Computed values

[DFT-r2SCAN] Sn6Au2NiPd6 (space group P3m1, no. 156): density of states within about 0.4 eV of the Fermi level = 0.373 states/eV per atom